Calculated properties

## NaLiBe2Sb2 (space group P-3m1), +1.2% uniaxial strain along [11-20]
AM05 results
remark: without LO-TO splitting
top zone-centre optical mode: 473 cm^-1